Compound  Space group  Case  Theory  Result  lab value
NbZn3  Pm-3m  on the lattice of MnZn3  PBEsol  elastic constant C44 146.5 GPa; Poisson's ratio (Hill average) 0.288; longitudinal speed of sound in a polycrystal 6.450 km/s; transverse speed of sound in a polycrystal 3.521 km/s; elastic Debye temperature 497.7 K  -
Cu (copper)  -  -  PBE  elastic constant C44 86.61 GPa; Poisson's ratio (Hill average) 0.337; longitudinal speed of sound in a polycrystal 4.932 km/s; transverse speed of sound in a polycrystal 2.445 km/s; elastic Debye temperature 358.4 K  C44 75.4 GPa (fcc), Poisson's ratio 0.35 (annealed), longitudinal speed of sound 4700 m/s (mean value), transverse speed of sound 2.33 km/s (293 K, ultrasonic), Debye temperature 315 K (3-layer polytype, calorimetric, fitted where Cm = half of 3R)
GeHgMgO6Sn  R3, #146  -  SevenNet-l3i5 (machine-learned potential)  elastic constant C44 31.44 GPa; Poisson's ratio (Hill average) 0.323; longitudinal speed of sound in a polycrystal 5.229 km/s; transverse speed of sound in a polycrystal 2.676 km/s; elastic Debye temperature 390.8 K  -
AlNb  P4/mmm  -  PBE  elastic constant C44 103.6 GPa  -